We ran ωB97M-V//ωB97X-D3(BJ) on gaseous VEt3(OH) (name: triethyl(hydroxo)vanadium) and found that its weight of V-centered 3d orbitals in the relaxed anion's excess-electron orbital is 90 %, its weight of O-centered 2p orbitals in the relaxed anion's excess-electron orbital is 4 % and its rms radius of the added electron's orbital at the anion equilibrium geometry is 1.1 Å.